Simulation summary

compound  symmetry  system  theory  remark  electromigration wind-force coefficient K, Z*_wind × ρ, with j parallel to the jump vector (negative = force in the direction of electron flow) [μΩ-cm]
ruthenium (Ru)  P63/mmc, #194  Cu solute–vacancy exchange jump into a neighboring Ru site, migration path of 2.7 Å, initial-to-final site vector (1, 1, 0) in crystal coordinates  LAK + a wind-force scattering model  the same calculation in r2SCAN missed its lab check; the calculated sign isn't robust; its sign is often wrong in transition metals  4